{"compound": "Zr2Ta2C3", "space_group": "R-3m", "method": "r²SCAN", "calculated density [g/cm^3]": 10.28, "formation energy with respect to competing phases [meV atom⁻¹]": 6, "atomization energy per atom [eV per atom]": 8.03, "DOS(E_F) [per eV per atom]": 0.23}
{"compound": "Ti25Pd27Sn26", "space_group": "R3, no. 146", "method": "r²SCAN", "calculated density [g/cm^3]": 7.75, "formation energy with respect to competing phases [meV atom⁻¹]": 30}
{"compound": "KHf2TiN4", "space_group": "R3m", "method": "r²SCAN", "calculated density [g/cm^3]": 8.24, "formation energy with respect to competing phases [meV atom⁻¹]": 117, "atomization energy per atom [eV per atom]": 6.25, "DOS(E_F) [per eV per atom]": 0.26}
{"compound": "ScGe2", "space_group": "Fddd", "method": "r²SCAN", "magnetic moment per atom [μB/atom]": 0.00}